Computed values

NaCeSiS$_4$ (No. 11) by r2SCAN -> electron mass (along a) 21 m_e
MgMnGa$_4$Se$_8$ (No. 5) by r2SCAN+rVV10 -> electron mass (at 7° from [101]) 0.28 m_e, electron mass (at 7° from [10−1]) 0.29 m_e, electron mass (along b) 0.33 m_e
Ag$_2$HgSI$_2$ (No. 36) by r2SCAN+rVV10 -> electron mass (along c) 0.24 m_e, electron mass (along b) 0.27 m_e, electron mass (along a) 0.34 m_e
AcPdRuO$_6$ (No. 163) by r2SCAN -> electron mass (in the ab plane) 12 m_e
C$_{10}$H$_4$N$_2$S$_2$ (No. 2) by r2SCAN+rVV10 -> electron mass (at 11° from the normal to the ac plane) 1.4 m_e, electron mass (at 10° from a) 3.6 m_e, electron mass (at 10° from c) 12 m_e
PbAc$_2$Br$_2$ (No. 166) by r2SCAN+rVV10 -> electron mass (in the ab plane) 0.29 m_e, electron mass (along c) 0.97 m_e
K$_2$Na$_2$Gd$_4$Nb$_2$O$_{13}$ (No. 15) by r2SCAN -> electron mass (along c) 12 m_e, electron mass (along b) 26 m_e
AgVP2Se6 (P1) by r2SCAN+rVV10 -> electron mass (at 35° from the normal to the bc plane) 5.8 m_e, electron mass (at 21° from the normal to the ab plane) 9.8 m_e, electron mass (at 29° from b) 13 m_e
Na2NpO2Cl4 (C2/m) by r2SCAN -> electron mass (along b) 2.5 m_e, electron mass (at 18° from [101]) 36 m_e
HfO2 (P42/nmc) by r2SCAN -> electron mass (in the ab plane) 0.87 m_e, electron mass (along c) 1.2 m_e
Li$_2$AgIrF$_8$ (No. 65) by r2SCAN -> electron mass (along c) 1.4 m_e, electron mass (along b) 14 m_e
CsOsC$_3$O$_3$Cl$_3$ (No. 14) by r2SCAN -> electron mass (at 2° from c) 8.7 m_e, electron mass (at 2° from the normal to the bc plane) 20 m_e, electron mass (along b) 22 m_e
C24H10Br2F8N4 (P-1) by r2SCAN+rVV10 -> electron mass (at 30° from the normal to the bc plane) 7.3 m_e, electron mass (at 6° from [11−1]) 24 m_e, electron mass (at 13° from [011]) 42 m_e
YMnCl$_6$ (No. 5) by r2SCAN+U+rVV10 -> electron mass (at 6° from [101]) 2.2 m_e, electron mass (along b) 3.5 m_e, electron mass (at 4° from [10−1]) 4.8 m_e
Na4CrO4 (P-1) by r2SCAN+U -> electron mass (at 23° from [11−1]) 1.0 m_e, electron mass (at 12° from [1−10]) 1.2 m_e, electron mass (at 18° from c) 4.8 m_e
C7H6Cu2I2N2 (P21/c) by r2SCAN+rVV10 -> electron mass (along b) 2.4 m_e, electron mass (at 3° from [101]) 2.6 m_e, electron mass (at 8° from [10−1]) 7.7 m_e
Fr$_2$CuMnCl$_6$ (No. 139) by r2SCAN+U+rVV10 -> electron mass (in the ab plane) 0.69 m_e
Rb$_2$Er$_2$TeS$_6$ (No. 12) by r2SCAN+rVV10 -> electron mass (along b) 1.3 m_e, electron mass (at 7° from a) 3.6 m_e, electron mass (at 7° from the normal to the ab plane) 15 m_e
PbIn$_2$I$_2$Br$_2$ (No. 12) by r2SCAN+rVV10 -> electron mass (along b) 0.27 m_e, electron mass (at 11° from a) 0.68 m_e, electron mass (at 11° from the normal to the ab plane) 1.8 m_e
FeI$_2$ (ferrous iodide) (No. 12) by r2SCAN+U+rVV10 -> electron mass (at 3° from a) 1.5 m_e, electron mass (along b) 1.8 m_e, electron mass (at 3° from the normal to the ab plane) 7.7 m_e
PbCuScS$_3$ (No. 63) by r2SCAN -> electron mass (along a) 0.53 m_e, electron mass (along b) 0.82 m_e, electron mass (along c) 1.2 m_e
K$_2$VTe$_3$ (No. 2) by r2SCAN+rVV10 -> electron mass (at 4° from b) 2.8 m_e, electron mass (at 5° from [10−1]) 8.2 m_e
Rb$_2$MnBr$_4$ (No. 11) by r2SCAN+U+rVV10 -> electron mass (at 6° from [101]) 0.43 m_e, electron mass (across that direction) 0.44 m_e
NaLa$_4$AuO$_8$ (No. 65) by r2SCAN -> electron mass (along a) 0.56 m_e, electron mass (along c) 0.56 m_e